First-principles data

According to LAK on r2SCAN geometries, an O atom (bonded to 3 In; to 4 In without the defect; 3.02 Å from the defect) at an O vacancy (charge 0; the missing O was bonded to 3 In; nearest metals In at 1.5 Å, In at 1.9 Å, In at 2.7 Å, In at 2.8 Å and Zn at 2.9 Å) in indium zinc oxide (amorphous, 5 In per 1 Zn) (remark: such values missed their lab check; a learned potential made the glass) has a quadrupole coupling C_Q of ¹⁷O of 1.86 MHz.

At the r2SCAN with semicore states level, an O atom (bonded to 1 In, 2 Ga and 1 Zn at 1.89 to 2.20 Å) in amorphous phase of In-Ga-Zn-O with 1:4:1 cation stoichiometry (defect-free, melt-quenched sample 3) (remark: such values missed their lab check; a learned potential made the glass) shows a quadrupole coupling C_Q of ¹⁷O of 2.21 MHz.

At the LAK on r2SCAN geometries level, an O atom (bonded to 2 In and 2 Zn; 3.43 Å from the defect) at an O vacancy (charge +2; the missing O was bonded to 1 In, 2 Ga and 1 Zn; nearest metals Zn at 2.4 Å, Ga at 2.5 Å, In at 2.8 Å, Ga at 2.9 Å and Ga at 3.5 Å) in amorphous In-Ga-Zn oxide (In:Ga:Zn = 3:2:1) (remark: such values missed their lab check; a learned potential made the glass; the sign means little, as η is near 1) shows a quadrupole coupling C_Q of ¹⁷O of 2.74 MHz.

According to HSE06 on r2SCAN geometries, an O atom (bonded to 2 Ga and 1 Zn; 3.22 Å from the defect) at an O vacancy with one H 3.9 Å away (charge +1; as H on metal; the missing O was bonded to 3 Ga; the metals nearest to the vacant site are Ga at 1.8 Å, Ga at 2.1 Å, Ga at 2.4 Å, Ga at 2.9 Å and Ga at 3.2 Å) in gallium zinc oxide (amorphous, 5 Ga per 1 Zn) (remark: such values missed their lab check; a learned potential made the glass) has a quadrupole coupling C_Q of ¹⁷O of 2.92 MHz.

At the LAK on r2SCAN geometries level, an O atom (bonded to 3 Ga; 2.73 Å from the defect) at an O vacancy holding one H (charge +1; as H on metal; the missing O was bonded to 3 Ga; nearest metals Ga at 1.7 Å, Ga at 2.1 Å, Ga at 3.0 Å, Ga at 3.0 Å and Zn at 3.1 Å) in gallium zinc oxide (amorphous, 2 Ga per 1 Zn) (remark: such values missed their lab check; a learned potential made the glass) shows a quadrupole coupling C_Q of ¹⁷O of 5.44 MHz.

According to LAK on r2SCAN geometries, an O atom (bonded to 4 In at 2.13 to 2.27 Å) in amorphous In-Ga oxide (In:Ga = 2:1) (defect-free, quenched sample 3) (remark: such values missed their lab check; a learned potential made the glass; the sign means little, as η is near 1) has a quadrupole coupling C_Q of ¹⁷O of 2.69 MHz.

At the LAK on r2SCAN geometries level, an O atom (bonded to 3 Ga; 3.93 Å from the defect) at interstitial H (charge -1; as H on metal; nearest metals Ga at 1.6 Å, Ga at 1.9 Å, Ga at 2.6 Å, Ga at 2.9 Å and Ga at 3.0 Å) in amorphous In-Ga oxide (In:Ga = 1:5) (remark: such values missed their lab check; a learned potential made the glass; usually not the lowest form at this charge) shows a quadrupole coupling C_Q of ¹⁷O of 5.31 MHz.

According to HSE06 on r2SCAN geometries, an O atom (bonded to 4 Zn; 3.02 Å from the defect) at interstitial H (charge -1; as H on metal; nearest metals Ga at 1.6 Å, Zn at 1.7 Å, Zn at 2.8 Å, Ga at 3.1 Å and Zn at 3.4 Å) in gallium zinc oxide (amorphous, 1 Ga per 2 Zn) (remark: such values missed their lab check; a learned potential made the glass; usually not the lowest form at this charge; includes a lasting rearrangement of the glass; the sign means little, as η is near 1) has a quadrupole coupling C_Q of ¹⁷O of -2.00 MHz.

According to LAK on r2SCAN geometries, an O atom (bonded to 1 In and 3 Ga at 1.93 to 2.25 Å) in indium gallium oxide (amorphous, 1 In per 1 Ga) (defect-free, melt-quenched sample 6) (remark: such values missed their lab check; a learned potential made the glass) has a quadrupole coupling C_Q of ¹⁷O of -2.83 MHz.

According to LAK on r2SCAN geometries, an O atom (bonded to 3 In and 1 Zn; 3.62 Å from the defect) at interstitial H (charge +1; as a hydroxyl; nearest metals Zn at 2.4 Å, In at 2.6 Å, In at 2.7 Å, In at 2.8 Å and In at 3.4 Å) in amorphous phase of In-Ga-Zn-O with 3:1:1 cation stoichiometry (remark: such values missed their lab check; a learned potential made the glass) has a quadrupole coupling C_Q of ¹⁷O of -1.89 MHz.

According to r2SCAN with semicore states, an O atom (bonded to 2 In and 2 Ga at 1.86 to 2.36 Å) in indium gallium oxide (amorphous, 1 In per 2 Ga) (defect-free, melt-quenched sample 8) (remark: such values missed their lab check; a learned potential made the glass) has a quadrupole coupling C_Q of ¹⁷O of -2.70 MHz.

At the r2SCAN with semicore states level, an O atom (bonded to 2 In and 1 Ga at 1.82 to 2.14 Å) in amorphous phase of In-Ga-Zn-O with 4:1:1 cation stoichiometry (defect-free, melt-quenched sample 7) (remark: such values missed their lab check; a learned potential made the glass) shows a quadrupole coupling C_Q of ¹⁷O of 4.62 MHz.

At the r2SCAN level, an O atom (bonded to 4 Zn; 3.68 Å from the defect) at interstitial H (charge -1; as a hydroxyl; nearest metals Zn at 2.3 Å, Zn at 2.3 Å, Zn at 2.4 Å, Zn at 2.4 Å and Zn at 2.5 Å) in gallium zinc oxide (amorphous, 1 Ga per 5 Zn) (remark: such values missed their lab check; a learned potential made the glass; it may ionize in a larger cell; metals trap two of the electrons, and in HSE06 such forms are almost never as stable as charge +1; includes a lasting rearrangement of the glass; the sign means little, as η is near 1) shows a quadrupole coupling C_Q of ¹⁷O of 1.81 MHz and a field-gradient asymmetry η of 0.95.

At the LAK on r2SCAN geometries level, an O atom (bonded to 4 In at 2.08 to 2.48 Å) in indium gallium oxide (amorphous, 3 In per 1 Ga) (defect-free, melt-quenched sample 5) (remark: such values missed their lab check; a learned potential made the glass) shows a quadrupole coupling C_Q of ¹⁷O of 3.02 MHz.

According to LAK on r2SCAN geometries, an O atom (bonded to 1 In and 2 Ga; 2.42 Å from the defect) at an O vacancy (charge 0; the missing O was bonded to 2 In and 1 Ga; nearest metals Ga at 1.5 Å, In at 1.7 Å, In at 2.5 Å, Ga at 2.8 Å and Zn at 3.1 Å) in amorphous phase of In-Ga-Zn-O with 2:3:1 cation stoichiometry (remark: such values missed their lab check; a learned potential made the glass) has a quadrupole coupling C_Q of ¹⁷O of 5.34 MHz.

According to LAK on r2SCAN geometries, an O atom (bonded to 1 In, 1 Ga and 1 Zn; 3.98 Å from the defect) at an O vacancy (charge +2; the missing O was bonded to 3 In and 1 Zn; nearest metals In at 2.0 Å, Zn at 2.2 Å, In at 2.2 Å, In at 2.9 Å and Zn at 3.1 Å) in amorphous phase of In-Ga-Zn-O with 10:1:1 cation stoichiometry (remark: such values missed their lab check; a learned potential made the glass; includes a lasting rearrangement of the glass) has a quadrupole coupling C_Q of ¹⁷O of 4.38 MHz.